Simulation summary

Calculations on a 3-atom Zn cluster on β-Si3N4(10-10) with 4.5 NH2 and 4.5 NH per nm² (lowest flat-lying form) with r2SCAN+rVV10 yield a shortest Zn-Zn distance within the cluster of 2.54 Å, a shortest distance to a surface N atom of 2.22 Å, a net Bader charge on the cluster of -0.01 e, a net Hirshfeld spin moment on the cluster of 0.0 μB and an adhesion energy against the free cluster frozen in this shape (positive if bound) of 1.06 eV.